{"compound": "Mg2Ag3Ga intermetallic", "space_group": "P2/m", "method": "r²SCAN", "colour CIELAB (L*)": 87, "colour CIELAB (a*)": 1, "colour CIELAB (b*)": -2, "colour CIELAB (C*)": 3}
{"compound": "IrTe2S6", "space_group": "C2/m", "method": "r2SCAN+rVV10", "colour CIELAB (L*)": 66, "colour CIELAB (a*)": -1, "colour CIELAB (b*)": -3, "colour CIELAB (C*)": 4}
{"compound": "Hf4C2SbS", "space_group": "P-6m2", "method": "r²SCAN", "colour CIELAB (L*)": 77, "colour CIELAB (a*)": 3, "colour CIELAB (b*)": 8, "colour CIELAB (C*)": 8}
{"compound": "CaPtCu intermetallic", "space_group": "Imma", "method": "r²SCAN", "colour CIELAB (L*)": 79, "colour CIELAB (a*)": 3, "colour CIELAB (b*)": 1, "colour CIELAB (C*)": 3}
{"compound": "strontium nickel palladium antimonide (SrNiPdSb2)", "space_group": "P4/nmm", "method": "r²SCAN", "colour CIELAB (L*)": 71, "colour CIELAB (a*)": 1, "colour CIELAB (b*)": 12, "colour CIELAB (C*)": 13}
{"compound": "calcium phosphide (Ca2P)", "space_group": "I4/mmm", "method": "r2SCAN+rVV10", "colour CIELAB (L*)": 57, "colour CIELAB (a*)": 3, "colour CIELAB (b*)": -9, "colour CIELAB (C*)": 9}
{"compound": "Mg2PdPt5", "space_group": "Pbam", "method": "r²SCAN", "colour CIELAB (L*)": 85, "colour CIELAB (a*)": -3, "colour CIELAB (b*)": 1, "colour CIELAB (C*)": 3}
{"compound": "Y6Mg23Zn intermetallic", "space_group": "Fm-3m", "method": "r²SCAN", "colour CIELAB (L*)": 85, "colour CIELAB (a*)": 0.00, "colour CIELAB (b*)": -1, "colour CIELAB (C*)": 1}